{"compound": "Ge3 Si5 Ti3 Zr1", "space_group": "P2", "system": "In_{Ge} center (next to 2 Ge, 3 Si, 3 Ti and 2 Zr), 1 in 9", "method": "DFT-PBEsol", "substitution energy E_sub [eV]": 1.51}
{"compound": "Au1 Fe1 Zn1", "space_group": "P4/nmm", "system": "Al_{Fe} center, 1 in 8", "method": "vdW-DF-cx", "remark": "doubtful: it includes the strain energy of another functional's geometry", "substitution energy E_sub [eV]": -0.74}
{"compound": "Al3NPAs", "space_group": "P1", "system": "Sb substituting for P (site 2 of 2), 1 in 8", "method": "DFT-PBEsol", "remark": "doubtful: it includes the strain energy of another functional's geometry", "substitution energy E_sub [eV]": 2.13}
{"compound": "C14 HfMn₂", "system": "Ti_{Hf} center, 1 in 12", "method": "r²SCAN+rVV10", "remark": "doubtful: the cells may be in different spin or electronic states, so their differences needn't come from the stated change", "substitution energy E_sub [eV]": 0.09}
{"compound": "B1 Ga2 Ru2 Y1", "space_group": "P4/mmm", "system": "Co_{Ru} center, 1 in 8", "method": "PET-OMat-S (machine-learned potential)", "substitution energy E_sub [eV]": 0.41}
{"compound": "B6 Hf1 V2", "space_group": "P-31m", "system": "Al_{B} center, 1 in 18", "method": "DFT-PBEsol", "substitution energy E_sub [eV]": 4.10}
{"compound": "Al1 Co7", "space_group": "Fm-3m", "system": "Ir_{Co} center (next to 12 Co), 1 in 28", "method": "N12", "remark": "doubtful: it includes the strain energy of another functional's geometry", "substitution energy E_sub [eV]": -0.28}
{"compound": "Ca1 In1 Mg1 Sc1", "space_group": "F-43m", "system": "Cd_{Mg} center, 1 in 8", "method": "r²SCAN+SOC", "remark": "doubtful: it includes the strain energy of another functional's geometry", "substitution energy E_sub [eV]": -0.55}